| Formula | Symmetry | Case | Theory | Remark | Result |
|---|---|---|---|---|---|
| a 3-atom Sn cluster on bare β-Mo2N(001) | - | lowest form found, unreacted with the surface | GGA-PBEsol | the same calculation in r2SCAN+rVV10 missed its lab check | energy gain per atom on clustering of isolated adatoms (positive if clustering is favorable) -0.17 eV; ΔE for detaching one adatom to infinite separation on the surface 0.14 eV |
| trifluoroacetylacetone (enol) adsorbed on bare NiSi(010), in the setting Pnma, whose b is the shortest axis | - | coverage 0.89 per nm², intact | rev-vdW-DF2 | may include a relaxation of the slab itself; the thin slab distorts; the surface is metastable, as it has a lower form | shortest adsorbate–surface O–Si distance 1.73 Å |
| amorphous Cu50Ta50 with one added Au atom | - | inserted into the largest voids, then relaxed, average over sites | r²SCAN | not checked against measurements; a learned potential made the glass | dissolution energy relative to bulk Au 0.26 eV; E_sol at the saddle point of the easiest hop, referenced to bulk Au 1.64 eV |
| SiO2(101) (α-cristobalite, 4.9 Si–CH3 nm⁻²) | - | F atom (bonded to Si of the surface) of reacted WF6 (split into CH3F5W (with CH3 from the slab, with no bond to the surface) and F (on Si)), surface coverage 0.61 nm⁻² | r²SCAN+rVV10 | other products may be lower | adsorbate–substrate bond distance d(F–Si) 1.60 Å; height h above the top non-H atom of the adsorbate-free slab -0.9 Å |
| Ta2AlC MAX phase | - | DFT-r2SCAN optimised crystal structure | LAK + Boltzmann transport with a constant mean free path | the same calculation in r2SCAN missed its lab check; so anisotropic that a polycrystal's value can lie far from the mean | ordinary low-field Hall coefficient RH for B ∥ a at 295 K (negative for electrons) -4.51 ×10⁻¹⁰ m³/C; ordinary weak-field Hall coefficient at 295 K with the field along the c axis (negative for electron-like carriers) -1.45 ×10⁻¹⁰ m³/C; direction-averaged initial slope dρ_H/dB of the ordinary Hall resistivity at 295 K (negative if electron-like) -3.49 ×10⁻¹⁰ m³/C |
| isolated neutral Be–Sn atom pair | - | lowest electronic state obtained, classical binary collision, repulsive part of the potential only, beryllium on tin at rest, incident energy in the lab frame | scalar-relativistic r²SCAN | not checked against measurements | nuclear contribution to the stopping cross section at 108 eV 35.0 eV Å²; nuclear contribution to the stopping cross section at 323 eV 57.3 eV Å²; nuclear contribution to the stopping cross section at 1076 eV 83.5 eV Å²; nuclear contribution to the stopping cross section at 3228 eV 104 eV Å² |
| Rh | Fm-3m | stretched along [111] with all other stress components relaxed to a constant 2 GPa hydrostatic tension, stress and strain in excess of their hydrostatic values | r²SCAN | run without spin, though a magnetic state lies lower at the highest stress; past the first instability in r2SCAN | relative change in volume ΔV/V0 under 10% tensile strain 6.5 %; relative change in volume ΔV/V0 under 12.5% tensile strain 8.2 %; relative change in volume ΔV/V0 under 15% tensile strain 9.9 %; relative change in volume ΔV/V0 under 17.5% tensile strain 11.7 %; relative change in volume ΔV/V0 under 20% tensile strain 13.5 %; relative change in volume ΔV/V0 under 22.5% tensile strain 15.3 % |
| gas-phase ligand exchange between NbF5 and Al(CH3)3 to form Nb(CH3)F4 and Al(CH3)2F | - | - | PBE0-D3(BJ)//ωB97X-D3(BJ) | not checked against measurements | singlet TS enthalpy at 298 K with respect to the isolated reactants (step 2 of 2) -72.3 kJ/mol |
| step in which surface-bound Al(CH3CH(CH2)CH3)3 and RhF6 react to leave Al(CH3CH(CH2)CH3)3F and RhF5 bound to the (110) face of RhAl terminated by aluminum and rhodium | - | - | RPBE//rev-vdW-DF2 | this method puts whole depositions too far uphill | ΔE_rxn (species adsorbed separately) -3.89 eV |
| gaseous HfH3(SH) | - | name: trihydrido(sulfanyl)hafnium | B2GP-PLYP-D3(BJ)//ωB97X-D3(BJ) | not checked against measurements | first vertical ionization energy 10.46 eV; first adiabatic ionization energy (cation relaxes to a rearranged structure) 8.82 eV; vertical electron affinity (VEA) 0.31 eV; adiabatic electron affinity Eea 0.67 eV; anion vertical detachment energy 1.01 eV |
| reaction CH4(a) → CH3(a) + H(a) on RhSi(011) in the MnP structure with Si termination (axes b < a < c) | - | - | optB88-vdW//rev-vdW-DF2 | not checked against measurements | ΔE_rxn (species adsorbed separately) -0.33 eV |
| amorphous InGaZnO_x (In/Ga/Zn molar ratio 5/1/6) | - | O atom (bonded to 2 In and 2 Zn; 3.49 Å from the defect) at interstitial H (charge +1; as a hydroxyl; nearest metals Zn at 2.2 Å, Zn at 2.3 Å, Zn at 2.4 Å, In at 2.8 Å and In at 2.9 Å) | HSE06 on r²SCAN geometries | such values missed their lab check; a learned potential made the glass | ¹⁷O quadrupolar coupling constant C_Q -2.70 MHz |
| [MoOCl2(H2O)3](aq) + H⁺(aq) + Cl⁻(aq) = [MoCl3(OH)(H2O)2](aq) + H2O | - | - | ωB97M-V/SMD//B3LYP-D4 with 12 explicit outer waters | not checked against measurements, and ωB97M-V/SMD's mean absolute error on binding constants is 1.8 log units | log_10 K (25 °C) -3.2; ΔrG° at 25 °C 18.0 kJ/mol |
| cyclo[C(CHCH3)CHCHCHCH]/δ-Ni2Si(100), Ni-terminated (axes b < a < c) | - | - | optB88-vdW//rev-vdW-DF2 | the same calculation in rev-vdW-DF2 missed its lab check on binding energies | adsorption Gibbs free energy ΔG_ads(T, p) at T = 200 °C and p = 10 Pa, harmonic approximation -1.16 eV; adsorption Gibbs free energy ΔG_ads(T, p) at T = 300 °C and p = 10 Pa, harmonic approximation -0.86 eV; adsorption Gibbs free energy ΔG_ads(T, p) at T = 400 °C and p = 10 Pa, harmonic approximation -0.57 eV |
| loss of one H atom from adsorbed CH2CCHCCH2 to the Mo(111) surface, leaving CH2CCHCCH* and H* | - | - | RPBE//rev-vdW-DF2 | not checked against measurements | ΔE_rxn (species adsorbed separately) -0.12 eV |
| diamond cubic Si | - | substitutional N atom, 0 charge state, S = 1/2, near-C3v symmetry | r²SCAN on HSE06 geometries | - | total spin population on the N atoms 0.07 electrons; total spin population on the Si atoms 0.93 electrons |
| the gas-phase dissociation ReO2F → ReO2 + F | - | - | ωB97M-V//ωB97X-D3(BJ) | not checked against measurements | BDE(0 K) 6.06 eV |
| amorphous InGaZnO_x (In/Ga/Zn molar ratio 2/1/2) | - | Zn atom (bonded to 4 O; 3.68 Å from the defect) at an O vacancy holding two H (charge 0; as two H on metals; the missing O was bonded to 3 In and 1 Ga; nearest metals Ga at 1.9 Å, In at 2.3 Å, In at 2.6 Å, In at 2.6 Å and Ga at 3.3 Å) | r²SCAN | not checked against measurements; a learned potential made the glass; with the core hole its sign may differ | initial-state Zn 1s binding energy relative to the average for zinc in the defect-free film 0.01 eV; initial-state Zn 1s core-level binding energy shift relative to the same atom in the defect-free structure 0.05 eV |
| bare Ir(111) slab | - | Cl atom (in Cl2Si; bonded to Si, and to Ir of the surface) of reacted Si2Cl6 (split into Cl2Si (on Ir), Cl3Si (on Ir) and Cl (on Ir)), surface coverage 0.98 nm⁻² | PBEsol ΔSCF on r²SCAN+rVV10 geometries | its lab check passed, but had no case like this; other products may be lower | BE(Cl 2p3/2) relative to the Fermi edge with single-line experimental calibration 198.80 eV |
| WC | P-6m2 | free-standing 0.85 nm diameter [2-1-10] nanowire, 16 atoms per repeat, as W8C8 | RPBE on rescaled r²SCAN geometries | functionals differ widely on its moments; its moments gain little, and may vanish with more k-points | electronic density of states at the Fermi energy, N(EF) 0.401 states/(eV atom) |
| amorphous SiBCN with 8% H (modelled as Si28B24N54C8H10) | - | one H2 molecule, at one cell's bottleneck, in a ring of 8 Si, 3 B and 11 N atoms, centred 1.91 Å from the nearest atom of the undisturbed glass, closest contact H to H 1.86 Å, at the transition state | r²SCAN+rVV10 | the glass is a bond-switching model; for the intact gas, which may also react with the glass | overall charge on the molecule by Bader partitioning -0.03 e; internuclear distance of the molecule's bond 0.744 Å; largest shift in position of a host atom 0.08 Å; deformation energy of the glass 0.04 eV |
| Al0.83Sc0.17N:In (8.33 cat%), layered hexagonal structure with the layers fixed flat | - | σ = 0, single SQS configuration, Al36Sc8In4N48 | HSE06 on r²SCAN+rVV10 geometries | this method missed its lab check | theoretical energy gap (counting any defect levels) 3.52 eV |
| isolated neutral Rb–Pb atom pair | - | zero of energy at infinitely separated atoms, lowest electronic state obtained | scalar-relativistic r²SCAN | not checked against measurements | V(r = 0.35 Å) 10322.7 eV; V(r = 0.4 Å) 7130.4 eV; V(r = 0.45 Å) 5016.5 eV; V(r = 0.5 Å) 3580.6 eV; V(r = 0.6 Å) 1959.4 eV; V(r = 0.7 Å) 1156.2 eV |
| Si-N scission by HF with H3O⁺ (aqueous, H-rich nitride or polysilazane cluster model SiH(NH2)2-NHSiH3) | - | 1 M pre-complexed etchant, +3 explicit H2O, associative route | ωB97M-V/C-PCM//B3LYP-D4 | this method missed its lab check; the change with temperature is unreliable; probably overstates the barrier, as another protonated group would leave first; ωB97M-V's Si-N barriers are far below those from measured etch rates | decadic logarithm of the Eyring–Polanyi rate per bond in s⁻¹ at 80 °C with the pre-formed etchant complex at 1 mol dm⁻³ 7.6 |